Ti2Ni5 (#166) was studied in EAM (force field), where its C44 equals 40.61 GPa, its νH equals 0.335, its speed of sound (longitudinal, polycrystalline) equals 4.725 km s⁻¹, its transverse wave speed cT in a polycrystalline solid equals 2.351 km s⁻¹ and its Debye characteristic temperature from elastic data equals 333.4 K.